1. ordered ZnSn$_{0.5}$Si$_{0.5}$O$_3$ (P2$_1$/c): LAK (remark: doubtful) reciprocal of the direction-averaged inverse hole effective mass 6.643 m_e
2. Ge1 I3 Rb1 (Pm$\bar{3}$m), constrained to the CsGeI$_3$ lattice: TPSS reciprocal of the direction-averaged inverse hole effective mass 0.066 m_e